Q: What does r2SCAN ΔSCF on r2SCAN+rVV10 geometries give for a C atom (bonded to 2 H, N and C) of intact adsorbed (3-aminopropyl)triethoxysilane on adsorbate-free Cu (111) facet (coverage 0.67 per nm²) (remark: its lab check passed, but had no case like this)?
A: The C 1s core-level binding energy (CLBE, Fermi-level reference, aligned to one measured peak) is 285.83 eV.

Task: estimate the HSE06 ΔSCF on r2SCAN+rVV10 geometries result for a C atom (in C6H19N3OTa; bonded to 3 H and N; one of 6 alike) of the adsorbed product of the step O-Ta(NMe2)4* + H2O → O-Ta(NMe2)3(OH)* + HNMe2 (earlier: Ta(NMe2)5 binds at O-H and loses NMe2 as HNMe2) on amorphous InGaZnO4 with 6.9 OH per nm² (coverage 0.86 per nm²) (remark: its lab check passed, but had no case like this; one small patch, and a learned potential made the glass; the surface is metastable, as it has a lower form; the product may have lower forms).
Answer: C 1s core ionization energy (relative to the vacuum level of the surface with no adsorbate, calibrated using one experimental peak) 290.25 eV

Task: estimate the PBEsol ΔSCF on r2SCAN+rVV10 geometries result for a C atom (in C4H10AlO3; bonded to 2 H, C and Al; one of 2 alike) of the adsorbed product of the step O-AlEt2* + O3 → O-AlEt(CH2CH2-OOOH)* (earlier: AlEt3 monomer binds at O-H and loses Et as C2H6) on α-Al2O3 (0001) (hydroxylated, bridging OH: 15.3 nm⁻²) (coverage 0.73 per nm²) (remark: its lab check passed, but had no case like this; the product may have lower forms).
Answer: C 1s core ionization energy (relative to the vacuum level of the surface with no adsorbate, calibrated using one experimental peak) 287.48 eV

Q: What does r2SCAN ΔSCF on r2SCAN+rVV10 geometries give for a C atom (in C3H8N; bonded to 3 H and N) of reacted Zr(NEtMe)4 (split into C9H24N3Zr (on Mo and O) and C3H8N (on Mo)) on Mo(110), with half a layer of O in threefold hollows (2×1) (coverage 0.55 per nm²) (remark: its lab check passed, but had no case like this; other products may be lower)?
A: The C 1s core-level binding energy (CLBE, Fermi-level reference, aligned to one measured peak) is 284.95 eV.

Task: estimate the RPBE ΔSCF on r2SCAN+rVV10 geometries result for a C atom (in C2H6In; bonded to 3 H and In; one of 2 alike) of the adsorbed product of the step InMe3 → InMe2* + Me* on adsorbate-free W (110) facet (coverage 0.88 per nm²) (remark: its lab check passed, but had no case like this; the product may have lower forms).
Answer: C 1s core-level binding energy (CLBE, Fermi-level reference, aligned to one measured peak) 283.04 eV

Q: What does r2SCAN ΔSCF on r2SCAN+rVV10 geometries give for a C atom (in a molecule with no bond to the surface; bonded to 2 H, N and C; one of 2 alike) of intact adsorbed trimethyl(pyrrolidino)silane on Ru(0001) surface with a monolayer of hydrogen adsorbed at fcc hollow sites (coverage 0.99 per nm²) (remark: its lab check passed, but had no case like this; the hole is probably overscreened in this small cell)?
A: The C 1s core-level binding energy (CLBE, Fermi-level reference, aligned to one measured peak) is 284.98 eV.

Task: estimate the PBEsol ΔSCF on r2SCAN+rVV10 geometries result for a C atom (bonded to O and 2 C, and to O of the surface) of intact adsorbed acetylacetone (enol) on bare hexagonal La2O3(0001) surface (coverage 0.83 per nm²) (remark: its lab check passed, but had no case like this; at best metastable, as a reacted form is lower; a little less sure, as it converged slowly).
Answer: C 1s core ionization energy (relative to the vacuum level of the surface with no adsorbate, calibrated using one experimental peak) 292.29 eV

Task: estimate the PBEsol ΔSCF on r2SCAN+rVV10 geometries result for a C atom (bonded to N and 3 C; one of 2 alike) of intact adsorbed SiH2(NHtBu)2 on clean (100) facet of the cubic polymorph of TaN (distorted structure) (coverage 0.65 per nm²) (remark: its lab check passed, but had no case like this; the thin slab distorts; the surface is metastable, as it has a lower form; the slab is probably too thin, so it may be 0.4 eV off; the hole is probably overscreened in this small cell).
Answer: C 1s core-level binding energy (CLBE, Fermi-level reference, aligned to one measured peak) 287.53 eV

Q: What does PBEsol ΔSCF on r2SCAN+rVV10 geometries give for a C atom (in C6H16N2Ti; bonded to 2 H, N and C; one of 2 alike) of the adsorbed product of the step O-H* + O-Ti(NEtMe)3* → (O)2Ti(NEtMe)2* + HNEtMe (earlier: Ti(NEtMe)4 binds at O-H and loses NEtMe as HNEtMe) on TiO2(001) (anatase, hydroxylated, terminal OH at 4.7 nm⁻²) (coverage 0.78 per nm²) (remark: its lab check passed, but had no case like this; the real surface's full reconstruction is left out; the product may have lower forms)?
A: The C 1s core ionization energy (relative to the vacuum level of the surface with no adsorbate, calibrated using one experimental peak) is 290.99 eV.

Task: estimate the PBEsol ΔSCF on r2SCAN+rVV10 geometries result for a C atom (bonded to 3 H and C; one of 2 alike) of intact adsorbed acetylacetone (enol) on bare 4H-SiC(11-20) (coverage 0.93 per nm²) (remark: at best metastable, as a reacted form is lower).
Answer: C 1s core ionization energy (relative to the vacuum level of the surface with no adsorbate, calibrated using one experimental peak) 289.54 eV and C 1s core-level shift with respect to the substrate line 1.44 eV

Q: What does PBEsol ΔSCF on r2SCAN+rVV10 geometries give for a C atom (bonded to 2 H, N and C) of intact adsorbed BuNH2 on am-SiO2 with a surface F concentration of 4.1 at./nm² (coverage 0.69 per nm²) (remark: its lab check passed, but had no case like this; one small patch, and a learned potential made the glass; the surface is metastable, as it has a lower form)?
A: The C 1s core ionization energy (relative to the vacuum level of the surface with no adsorbate, calibrated using one experimental peak) is 292.51 eV.

Q: What does RPBE ΔSCF on r2SCAN+rVV10 geometries give for a C atom (bonded to 3 H and N; C-N 1.38 Å; one of 3 alike) of intact adsorbed Al(NMe2)3 on Ir(111), with a quarter layer of O in fcc hollows (2×2) (coverage 0.98 per nm²) (remark: its lab check passed, but had no case like this)?
A: The C 1s core-level binding energy (CLBE, Fermi-level reference, aligned to one measured peak) is 284.71 eV.

Q: What does HSE06 ΔSCF on r2SCAN+rVV10 geometries give for a C atom (bonded to 2 H, N and C; one of 6 alike) of intact adsorbed Ta(NtBu)(NEt2)3 on bare Si(100), with buckled dimers (p(2×2)) (coverage 0.42 per nm²) (remark: its lab check passed, but had no case like this; at best metastable, as a reacted form is lower)?
A: The C 1s core ionization energy (relative to the vacuum level of the surface with no adsorbate, calibrated using one experimental peak) is 290.56 eV.

Task: estimate the PBEsol ΔSCF on r2SCAN+rVV10 geometries result for a C atom (bonded to 2 H, C and Al; one of 3 alike) of intact adsorbed AlEt3 on clean (100) surface of MgO (coverage 0.71 per nm²) (remark: its lab check passed, but had no case like this).
Answer: C 1s core ionization energy (relative to the vacuum level of the surface with no adsorbate, calibrated using one experimental peak) 287.81 eV

Q: What does HSE06 ΔSCF on r2SCAN+rVV10 geometries give for a C atom (in C4H10AlO; bonded to 3 H and Al) of the adsorbed product of the step AlMe2(OiPr) → AlMe(OiPr)* + Me* on pristine β-Si3N4(0001) (coverage 0.67 per nm²) (remark: its lab check passed, but had no case like this; the surface is metastable, as it has a lower form; the product may have lower forms)?
A: The C 1s core ionization energy (relative to the vacuum level of the surface with no adsorbate, calibrated using one experimental peak) is 288.91 eV.

Task: estimate the HSE06 ΔSCF on r2SCAN+rVV10 geometries result for a C atom (in C11H19O2; bonded to 4 C; one of 2 alike) of reacted 2,2,6,6-tetramethyl-3,5-heptanedione (enol) (split into C11H19O2 (on Hf) and H (on O)) on HfO2(-111) (monoclinic, hydroxylated, 2.3 terminal OH nm⁻² + 2.3 bridging OH nm⁻²) (coverage 0.57 per nm²) (remark: its lab check passed, but had no case like this; other products may be lower).
Answer: C 1s core ionization energy (relative to the vacuum level of the surface with no adsorbate, calibrated using one experimental peak) 290.65 eV